Within PBEsol, In3BAs3Bi [Amm2] is found to have a compression modulus of 55 GPa.
NaLaS2 [R-3m] (at a pressure of 4.5 GPa) was studied in PBE+D3, where its compression modulus equals 61 GPa.